Calculations on tetragonal Cs4CrSe4 (I-42m, No. 121) with PET-OMat-S (machine-learned potential) yield a formation energy of -1.0 eV/atom.
Calculations on a (11-20)-oriented surface of hexagonal LaPdSi (P63/mmc, No. 194) (4.2 Å film) with PET-OMat-S (machine-learned potential) yield a surface energy of 1.2 J/m2.
With HSE, we obtain for AgAu3Hg4Se4 (P-1) a calculated band gap of 0.9 eV.
Calculations on monoclinic AlInB8P6Sb4 (Pm, No. 6) with r²SCAN yield a hole mass (harmonic mean over directions) of 0.288 m_e.
With revTPSS, we obtain for a Pd dopant on a Rh site (Pd_Rh) in L12 NbRh3 (4.17% Pd) a density of states within about 0.4 eV of the Fermi level of 0.642 states/eV per atom.
With MS0, we obtain for a (111) film of CeO2 (about 9 Å thick, with Se for the outermost O) an ionization energy of 6.9 eV.
With PET-OMat-S (machine-learned potential), we obtain for a Ta dopant on a Mg site (Ta_Mg) in cubic MgO2 (1 in 8) a substitution energy of -1.2 eV.
With N12, we obtain for In substituting for Ti in Ti2GaN (P63/mmc) (1 in 16) (remark: doubtful: it includes the strain energy of another functional's geometry) a substitution energy of 3.9 eV.
With PBEsol+SOC, we obtain for FeCoPt6 (Fm-3m) a density of states within about 0.4 eV of the Fermi level of 1.234 states/eV per atom, a largest spin moment on one atom of 3.161 μB and a largest orbital moment on one atom, in size of 0.086 μB.
Calculations on a (010)-oriented surface of orthorhombic Hf3NbCN2 (Imm2, No. 44) (11.3 Å film) with HSE yield a calculated band gap of 0.0 eV.
Calculations on a neutral Gd-on-Ru antisite defect (Gd_Ru) in double perovskite Sr2GdRuO6 (40-atom cell) with GGA-PBEsol (remark: not the ground state) yield a mean outward shift of the defect site's first shell of neighbours of 0.226 Å and a largest shift of a host atom of 0.397 Å.
With r²SCAN, we obtain for a Mn dopant on a Ru site (Mn_Ru) in tetragonal MgRu2Ge2 (I4/mmm, No. 139) (1 in 10) a substitution energy of 0.5 eV.